DFT results

compound	space group	case	theory	remark	result
clean (100) surface of TiN	-	reaction Si(nPr)(OMe)3 → C6H15O3Si* + H* (by C-H scission, with the H going to the surface's N; Si(nPr)(OMe)3 = trimethoxy(propyl)silane), 1.16 nm² surface unit cell	r2SCAN+rVV10	not checked against measurements	reaction energy before product desorption, relative to the separated reactants -1.08 eV
diamond cubic Si	Fd-3m	interstitial Os, charge 0, spin 1, about Td symmetry, nucleus: Si with 4 Si at 2.35 to 2.39 Å and 1 Os at 2.71 Å, 2.71 Å from the atom with the most spin, mean of 6 alike	PBEsol on HSE06 geometries	rough, as it's sensitive to the k-mesh; the isotropic part lacks core polarization	Fermi-contact hyperfine coupling a for silicon-29 4.84 MHz; axial component b of the ²⁹Si hyperfine tensor (A∥ = a + 2b) 0.48 MHz
α-cristobalite SiO2(101) with 4.9 single silanols per nm²	-	reaction O-SiMe2(NMe2)* + N2O → O-SiMe(NMe2)(OMe)* + N2 (oxidant's insertion; following O-H* + SiMe2(NMe2)2 → O-SiMe2(NMe2)* + HNMe2; the grafted Si is bonded to one O of the surface), 1.63 nm² cell	HSE06-D3(BJ)//r2SCAN+rVV10	not checked against measurements	activation energy from the adsorbed state 2.94 eV; ΔE‡ measured from the infinitely separated reactants 2.66 eV; reverse activation energy from the adsorbed products 5.83 eV; energetic span δE, max(Ej − Ei) with state j after state i, desorption included 2.94 eV
interstitial F in loosely packed, low-density amorphous InGaZnO4 (5.24 g/cm³)	-	fluoride site at q = -1, bond lengths F–Ga 2.18 Å, F–In 2.20 and 2.33 Å, Fermi level at the CBM, relative to ½F2	DFT-HSE06	a learned potential made the glass; not checked against measurements; one site in one model	formation energy in charge state -1 -2.70 eV
gas-phase dissociative ionization e⁻ + ZrCpMe2 → ZrCpMe + CH3⁺ + 2 e⁻	-	-	CCSD(T)//ωB97X-D3(BJ)	not checked against measurements	thermodynamic threshold (T = 0 K) 12.79 eV
V2AlC (vanadium aluminium carbide)	P6_3/mmc	Cu substituting for vanadium (Cu_V)	DFT-r2SCAN	-	Cu site moment, m(Cu) 0.0 μB; relaxation volume ΔV_rel 0.8 Å3; shortest Cu-C interatomic distance 2.13 angstrom; shortest Cu-Al interatomic distance 2.61 angstrom
an adlayer of atomic W on Si-terminated tetragonal WSi2(112)	-	1.24 nm² cell	rev-vdW-DF2	not checked against measurements; the surface itself rearranges; lies above a mixture of thinner and denser layers in rev-vdW-DF2; may be far too high, as forms that rebuild the surface were set aside	E_form per adsorbate (mean, 9.6 nm⁻², μ_W = bulk W) 0.98 eV
P-substituted 2H-MoTe2 (P63/mmc, 2.08% of Te replaced, N_P = 5.4×10²⁰ cm⁻³)	-	bulk layered structure, periodically repeated neutral impurities, r2SCAN+rVV10 lattice of the pure host, spin-orbit coupling not included	TASK on r2SCAN+rVV10 geometries	not checked against measurements; its carriers are neither clearly free nor bound	shift of the conduction band minimum on doping, referenced to the host atomic cores 0.035 eV; band-unfolding weight of the CBM state 96 %; projection of the CBM state onto P 0.2 %; conduction band edge spin splitting (minority minus majority) 0.020 eV